Relaxed structures from a DFT study of an O vacancy near the interface of HfO2 on GaN(0001)

They can include metastable forms and reference structures, such as a clean host or a free molecule. Learned potentials proposed many of the starting structures, and made any amorphous part.

A periodic cell (Ga150H8Hf72N150O145), relaxed in HSE06:
525
Lattice="11.037 11.47 0 -11.92 11.47 0 0.3635 -0.1144 23.3649" pbc="T T T"
N -5.199 11.906 0.049
N -2.515 2.62 0.118
N -1.243 7.879 0.131
N -10.49 10.257 0.089
N 0.993 10.26 0.12
N 6.282 11.899 0.092
N -2.931 14.091 0.139
N -6.153 14.914 0.126
N 5.351 14.878 0.091
N 2.128 15.495 0.081
N -1.662 19.35 0.068
N 0.587 1.67 0.227
N 2.564 4.017 0.151
N -0.51 4.734 0.177
N -6.612 6.419 0.153
N 4.846 6.421 0.198
N 1.806 7.049 0.24
N -4.502 8.645 0.214
N 6.984 8.649 0.222
N -7.335 9.357 0.172
N 4.138 9.36 0.221
N 0.136 13.115 0.225
N -0.922 16.202 0.18
N 1.388 18.505 0.234
N -3.485 5.655 0.301
N -2.148 10.944 0.31
N 9.34 10.952 0.289
N -3.91 17.123 0.284
N -8.257 12.482 0.358
N 3.231 12.477 0.396
Ga -2.68 9.098 0.709
Ga 3.944 16.064 0.722
Ga 0.094 19.907 0.725
Ga -3.104 20.565 0.672
Ga -3.921 3.803 0.799
Ga 4.36 4.613 0.777
Ga -1.662 6.109 0.844
Ga 0.525 8.456 0.752
Ga -5.659 10.088 0.824
Ga 5.829 10.089 0.842
Ga -8.683 10.62 0.755
Ga 2.791 10.625 0.787
Ga -3.432 12.333 0.785
Ga 8.045 12.332 0.796
Ga -6.52 13.133 0.84
Ga -4.358 15.276 0.8
Ga -2.082 17.592 0.821
Ga -0.75 2.94 0.864
Ga 1.228 5.263 0.863
Ga -7.918 7.649 0.934
Ga -11.81 11.444 0.934
Ga 4.963 13.122 0.869
Ga -9.671 13.7 0.943
Ga 1.805 13.701 0.914
Ga -1.163 14.406 0.886
Ga 0.812 16.727 0.861
Ga -4.859 6.877 0.963
Ga 6.626 6.88 0.958
Ga 3.541 7.652 0.957
Ga -0.335 11.432 0.958
N 0.491 8.421 2.736
N -2.618 9.162 2.717
N -8.762 10.691 2.746
N -3.465 12.254 2.745
N 3.99 16.07 2.727
N 0.057 19.888 2.717
N -3.045 20.631 2.699
N -0.816 3.027 2.827
N -3.914 3.835 2.771
N 4.428 4.601 2.76
N 1.337 5.336 2.806
N -1.717 6.121 2.799
N -7.912 7.653 2.849
N -5.675 10.001 2.782
N 5.809 10 2.799
N 2.714 10.694 2.774
N 8.019 12.251 2.76
N -6.546 13.035 2.784
N 4.934 13.036 2.807
N 1.825 13.762 2.845
N -1.249 14.502 2.833
N -4.351 15.309 2.767
N 0.908 16.805 2.8
N -2.149 17.596 2.779
N -0.825 22.908 2.85
N -4.83 6.879 2.864
N 6.657 6.879 2.862
N 3.558 7.654 2.868
N -0.387 11.441 2.868
N -9.654 13.752 2.865
Ga -2.593 2.554 3.424
Ga 2.683 4.083 3.433
Ga -0.419 4.822 3.441
Ga -3.476 5.609 3.44
Ga 4.881 6.364 3.443
Ga 1.773 7.131 3.421
Ga -1.283 7.921 3.387
Ga -4.367 8.694 3.407
Ga 7.126 8.696 3.4
Ga -7.436 9.451 3.416
Ga 4.045 9.454 3.423
Ga -10.515 10.169 3.417
Ga 0.961 10.174 3.433
Ga -2.179 10.937 3.401
Ga 9.307 10.93 3.399
Ga -5.219 11.765 3.418
Ga 6.26 11.765 3.431
Ga -8.31 12.468 3.405
Ga 3.163 12.479 3.411
Ga -3.03 14.025 3.417
Ga -6.13 14.825 3.399
Ga 5.343 14.829 3.4
Ga 2.25 15.554 3.432
Ga -0.85 16.301 3.44
Ga -3.904 17.083 3.436
Ga 4.433 17.827 3.442
Ga 1.339 18.6 3.414
Ga -1.715 19.391 3.381
Ga 0.49 1.761 3.465
Ga 0.059 13.237 3.47
N 0.476 1.776 5.407
N 2.684 4.085 5.382
N -0.414 4.838 5.396
N -3.491 5.615 5.389
N 4.896 6.381 5.383
N 1.788 7.134 5.376
N -1.29 7.911 5.355
N -4.37 8.676 5.365
N 7.119 8.681 5.362
N -7.451 9.432 5.369
N 4.032 9.436 5.373
N 0.933 10.187 5.384
N 9.311 10.949 5.364
N -2.173 10.953 5.356
N -5.232 11.733 5.362
N 6.243 11.737 5.376
N -8.33 12.477 5.356
N 3.145 12.49 5.364
N 0.041 13.254 5.404
N -3.038 14.02 5.371
N 8.433 14.019 5.387
N -6.125 14.802 5.356
N 5.342 14.808 5.356
N 2.244 15.562 5.383
N -0.847 16.315 5.39
N -3.917 17.09 5.386
N 4.448 17.848 5.386
N 1.349 18.604 5.376
N -1.723 19.381 5.354
N 0.495 21.654 5.376
Ga 2.256 2.281 5.973
Ga -0.844 3.057 6.036
Ga 4.46 4.596 5.981
Ga 1.351 5.353 6.011
Ga -1.726 6.132 6.01
Ga -4.821 6.898 6.007
Ga 6.668 6.901 5.995
Ga 3.561 7.656 5.988
Ga 0.467 8.409 6.011
Ga -2.61 9.183 6.016
Ga 8.877 9.173 6.023
Ga -5.688 9.95 6
Ga 5.795 9.948 6.002
Ga -8.777 10.697 6
Ga 2.703 10.705 5.993
Ga -0.41 11.465 5.998
Ga 11.076 11.454 6.003
Ga -3.471 12.238 6.013
Ga 8.004 12.229 6.014
Ga -6.561 13.002 5.964
Ga 4.913 13.013 5.975
Ga 1.811 13.764 5.993
Ga -1.28 14.535 6.035
Ga -4.349 15.299 6.003
Ga 7.108 15.299 6.005
Ga 4.012 16.066 6.002
Ga 0.908 16.824 6.034
Ga -2.15 17.602 6.026
Ga 3.116 19.124 6.001
Ga 0.031 19.877 6.019
N 2.248 2.278 7.917
N 4.458 4.597 7.919
N 3.55 7.653 7.944
N -5.701 9.944 7.95
N 2.694 10.703 7.937
N -0.421 11.48 7.944
N -6.56 12.987 7.904
N 4.916 13.005 7.919
N 1.802 13.769 7.933
N 4.016 16.069 7.941
N -0.845 3.061 8.01
N 1.345 5.349 7.972
N -1.735 6.127 7.966
N -4.828 6.902 7.968
N 6.651 6.912 7.952
N 0.456 8.405 7.965
N -2.615 9.188 7.972
N 8.872 9.177 7.987
N 5.78 9.943 7.956
N -8.787 10.696 7.95
N 11.072 11.469 7.962
N -3.471 12.232 7.962
N 7.998 12.219 7.971
N -1.279 14.54 7.985
N -4.336 15.303 7.955
N 7.108 15.296 7.959
N 0.895 16.82 7.999
N -2.154 17.601 7.984
N 3.104 19.124 7.961
N 0.019 19.878 7.977
Ga 2.695 4.058 8.514
Ga 0.909 10.214 8.534
Ga -8.327 12.492 8.525
Ga 3.141 12.503 8.522
Ga -6.125 14.778 8.488
Ga 0.502 1.772 8.589
Ga -0.427 4.865 8.621
Ga -3.503 5.621 8.582
Ga 4.881 6.386 8.557
Ga 1.792 7.141 8.576
Ga -1.318 7.908 8.624
Ga -4.377 8.693 8.621
Ga 7.103 8.689 8.627
Ga -7.457 9.429 8.595
Ga 4.015 9.429 8.577
Ga -2.161 10.963 8.643
Ga 9.322 10.951 8.636
Ga -5.234 11.721 8.574
Ga 6.219 11.724 8.579
Ga 0.037 13.257 8.611
Ga -3.018 13.999 8.632
Ga 8.409 14.002 8.591
Ga 5.329 14.785 8.555
Ga 2.253 15.546 8.554
Ga -3.931 17.116 8.566
Ga 4.432 17.854 8.579
Ga 1.342 18.608 8.61
Ga 0.476 21.664 8.573
Ga -0.877 16.302 8.696
Ga -1.74 19.372 8.665
N 2.711 4.032 10.447
N 3.158 12.506 10.442
N -6.121 14.777 10.402
N -3.522 5.62 10.533
N 4.846 6.381 10.514
N 4 9.421 10.54
N 0.908 10.211 10.46
N -5.226 11.716 10.518
N 6.216 11.723 10.531
N -8.307 12.501 10.456
N 0.065 13.245 10.549
N 5.324 14.785 10.495
N 2.284 15.538 10.495
N -3.964 17.146 10.511
N 4.407 17.86 10.535
N 0.476 21.673 10.518
N 0.524 1.789 10.572
N -0.432 4.867 10.624
N 1.769 7.12 10.553
N -1.329 7.901 10.577
N -4.391 8.711 10.573
N 7.081 8.711 10.592
N -7.466 9.432 10.559
N -2.151 10.967 10.61
N 9.338 10.967 10.601
N -3.036 13.986 10.593
N 8.389 13.988 10.568
N 1.319 18.601 10.585
N -1.749 19.383 10.63
N -0.896 16.302 10.684
Ga -4.364 15.319 10.944
Ga 4.478 4.551 11.022
Ga 2.672 10.739 11.032
Ga 2.329 2.276 11.126
Ga -0.861 3.047 11.066
Ga 1.408 5.283 11.062
Ga -4.841 6.921 11.099
Ga 6.613 6.925 11.122
Ga 0.438 8.461 11.05
Ga -8.788 10.735 11.071
Ga -6.533 13.018 11.07
Ga 4.891 13.008 11.145
Ga 1.837 13.748 11.067
Ga 7.061 15.308 11.088
Ga 4.033 16.064 11.13
Ga 0.923 16.755 11.109
Ga 3.527 7.651 11.172
Ga -5.714 9.997 11.228
Ga 5.738 9.985 11.202
Ga -0.372 11.472 11.2
Ga 11.107 11.464 11.216
Ga -3.494 12.203 11.232
Ga 7.963 12.171 11.178
Ga 3.08 19.129 11.185
Ga 0.014 19.922 11.17
Ga -1.803 6.153 11.296
Ga -2.624 9.191 11.326
Ga 8.855 9.186 11.342
Ga -2.234 17.605 11.321
Ga -1.272 14.461 11.532
O 2.549 10.981 12.825
O -4.443 15.455 12.781
O -7.314 15.767 12.84
O -0.992 2.779 12.917
O 1.881 5.204 12.885
O -5.103 6.912 12.931
O 0.616 8.604 12.9
H -2.64 9.259 12.879
H 8.809 9.294 12.895
O -8.911 11.019 12.879
O -6.515 12.943 12.885
O 4.805 12.913 12.945
O 1.39 16.688 12.927
O 6.204 6.96 12.989
O 1.909 13.885 12.966
O 7.001 15.268 12.968
O 4.226 15.967 13.037
O 2.463 2.307 13.065
O -2.145 6.242 13.098
O 3.384 7.748 13.079
O 5.593 10.041 13.099
O -5.837 10.067 13.104
O -11.566 11.547 13.075
O -0.139 11.466 13.079
O 7.836 12.107 13.099
O -2.603 17.756 13.122
O 2.944 19.235 13.075
O 0.23 20.061 13.071
O -3.696 12.151 13.193
Hf 1.448 7.005 13.827
Hf 8.259 13.999 13.917
Hf 0.537 1.951 14.013
Hf -6.253 8.248 14.004
Hf 0.072 13.238 14.038
Hf -3.815 14.025 14.032
Hf -5.681 16.581 14.006
Hf 1.086 18.447 13.963
Hf 5.149 8.335 14.054
Hf -7.907 12.362 14.052
Hf 2.605 15.428 14.106
Hf 3.137 4.224 14.229
Hf -5.154 5.21 14.176
Hf 1.243 10.139 14.248
Hf 3.541 12.153 14.197
Hf -10.306 10.279 14.312
Hf 7.008 11.12 14.716
O -0.021 5.907 14.768
O -4.472 8.908 14.838
Hf -4.433 10.98 14.823
O 4.558 5.652 14.888
O -0.474 17.413 14.916
Hf -1.987 6.071 15.025
O -6.533 6.459 14.963
O 6.904 9.023 14.96
O 1.538 12.192 15.007
O -5.518 14.768 14.969
O -2.624 15.308 14.979
Hf -2.539 17.485 15.033
O 1.398 3.421 15.14
O -2.483 4.056 15.128
O 3.182 10.234 15.073
O 1.328 8.284 15.329
O -8.57 10.729 15.278
O 0.937 14.705 15.262
O 2.136 17.077 15.322
O -1.104 1.815 15.37
O 2.32 5.911 15.35
O -6.304 11.896 15.416
O -10.636 12.166 15.359
O -1.385 13.076 15.392
O 3.523 13.93 15.413
O 7.275 13.108 15.498
O -8.077 13.926 15.483
O -4.568 17.373 15.505
O 5.141 11.771 15.555
O -3.934 6.3 15.671
O 5.686 15.489 15.743
O 1.296 19.446 15.661
O -0.6 21.302 15.738
O -0.052 10.202 15.772
O -4.009 12.942 15.796
O -7.072 8.712 15.883
O -2.782 10.504 15.903
O 8.639 10.741 15.901
O 4.501 8.22 16.01
O -2.369 19.225 16.19
O -1.707 7.811 16.253
Hf 0.774 4.973 16.446
Hf 0.429 16.345 16.432
Hf 3.182 18.459 16.493
Hf -3.594 8.599 16.596
Hf 10.607 11.583 16.631
Hf 3.747 6.503 16.668
Hf 7.94 8.926 16.693
Hf -1.196 11.51 16.726
Hf 5.58 13.641 16.706
Hf -5.998 13.654 16.67
Hf -7.23 10.572 16.819
O -5.102 10.159 16.938
Hf 4.153 10.223 16.872
Hf -2.607 14.393 16.871
Hf -1.987 3.015 16.958
O -1.351 5.024 16.964
Hf 0.201 8.562 17.063
O 6.219 10.1 17.143
Hf 2.151 13.583 17.053
O -2.682 16.559 17.129
Hf 2.442 2.253 17.191
Hf -0.467 19.87 17.232
O 2.657 4.461 17.277
O 5.156 5.269 17.251
O 4.375 17.027 17.268
O 0.299 3.286 17.465
Hf -4.664 5.312 17.47
O 0.427 12.675 17.506
O -4.514 14.754 17.526
O 1.992 15.664 17.477
O 7.174 14.794 17.592
O -0.715 15.132 17.568
O 0.533 6.554 17.717
O 2.115 8.993 17.725
O 3.203 11.912 17.654
Hf -4.765 16.835 17.695
O -0.154 17.82 17.66
O -8.427 11.985 17.774
O 1 0.935 17.861
O -4.601 7.428 17.938
O 7.142 7.418 17.915
O 9.527 12.801 18.033
O -2.064 12.805 18.097
O -7.461 14.205 18.121
O 4.046 14.29 18.111
O 1.164 20.477 18.119
O -1.394 21.555 18.089
O -0.735 10.083 18.198
O -5.937 12.148 18.17
O 5.73 12.363 18.358
O 2.77 18.306 18.535
O -3.239 9.462 18.622
O -7.04 9.637 18.638
O 3.421 6.618 18.704
O 8.172 9.572 18.727
O -3.048 5.752 18.837
O 4.463 9.684 18.839
Hf 3.984 4.59 18.925
Hf -1.075 5.687 18.91
Hf 3.37 16.282 18.866
Hf -1.625 16.931 18.889
Hf -5.076 10.416 19.041
Hf 0.095 2.168 19.24
Hf 6.365 10.527 19.176
Hf -0.353 13.642 19.174
O -1.729 19.028 19.205
O 2.225 2.833 19.323
O -1.285 7.647 19.312
O 1.813 13.895 19.308
O 5.47 16.31 19.279
O -5.943 16.218 19.398
O -3.575 17.159 19.354
O -1.303 3.696 19.495
Hf -8.627 8.696 19.546
Hf 2.872 8.67 19.535
Hf 3.959 12.67 19.57
Hf -3.519 7.566 19.729
Hf -7.592 12.473 19.65
O -1.856 15.02 19.693
Hf -3.964 19.107 19.822
Hf -1.791 10.37 19.918
Hf 9.706 10.43 19.91
O -3.542 11.534 20.313
O -0.498 11.996 20.338
O -0.068 0.506 20.432
O -5.056 8.856 20.399
O 2.357 10.416 20.358
O -8.871 10.545 20.41
O 7.954 11.598 20.433
O 1.478 16.427 20.355
O 6.448 8.9 20.492
O -6.139 11.398 20.616
O 5.284 11.496 20.719
O -6.35 13.851 20.739
O 5.174 13.94 20.687
O 1.488 5.049 20.83
O 1.377 7.683 20.774
O 1.007 19.052 20.835
O -0.517 21.159 20.931
O 3.987 4.638 21.046
O -7.427 7.64 21.039
O -1.335 5.807 21.11
O 4.011 7.734 21.066
O -2.47 8.768 21.113
O 3.699 16.12 21.07
O -1.544 17.208 21.096
O -2.808 20.267 21.104
O -4.52 6.438 21.244
O -0.253 9.77 21.187
O -0.095 14.394 21.248
O 7.577 14.789 21.247
Hf 5.796 15.852 21.157
O 0.21 2.834 21.273
Hf -0.639 7.795 21.345
O 2.603 12.8 21.332
O -9.01 12.858 21.252
O -3.956 14.741 21.331
Hf -5.69 15.806 21.288
O -5.039 17.925 21.337
Hf -1.008 19.216 21.25
Hf -4.783 12.683 21.41
Hf 1.853 14.686 21.382
Hf 2.16 3.286 21.503
Hf -10.344 11.204 21.511
Hf 1.104 11.245 21.537
Hf 6.689 12.742 21.474
Hf -1.46 3.858 21.643
Hf 2.673 6.371 21.636
Hf 2.322 17.769 21.644
Hf -1.856 15.293 21.71
Hf -5.684 7.989 22.049
Hf 5.739 8 22.088
H 9.746 10.906 22.643
H -3.215 5.767 22.674
H -1.698 10.843 22.665
H 3.536 12.438 22.74
H -7.966 12.47 22.71
H -3.672 17.247 22.662
